First-principles data

Task: estimate the HSE06 result for a Mn-on-Al substitution (Mn$_{Al}$) in wurtzite aluminium nitride (space group P6$_{3}$mc, No. 186) (charge -1, spin 5/2, about C3v symmetry, nucleus: N with 4 Al at 1.89 to 1.90 Å, 3.09 Å from the atom with the most spin).
Answer: ¹⁴N isotropic hyperfine coupling constant 0.90 MHz, axial part b of the ¹⁴N hyperfine interaction (A∥ = a$_{iso}$ + 2b) 0.29 MHz, ¹⁴N NQCC -0.02 MHz, spin-up minus spin-down electron count in the atom's Voronoi cell 0.015 electrons, spin-up minus spin-down s occupation in the atom's PAW sphere 0.002 electrons and PAW-sphere p spin population of the atom 0.008 electrons

Q: What does PBEsol on HSE06 geometries give for the vacancy–H complex (V$_{B}$–H$_{i}$) in c-boron nitride (charge -1, spin 1/2, about Cs symmetry, nucleus: N with 3 B at 1.52 to 1.53 Å, with the most spin)?
A: The ¹⁴N isotropic hyperfine coupling constant is 28.4 MHz, the axial part b of the ¹⁴N hyperfine interaction (A∥ = a$_{iso}$ + 2b) is 25.0 MHz, the ¹⁴N NQCC is 1.07 MHz and the spin-up minus spin-down electron count in the atom's Voronoi cell is 0.461 electrons.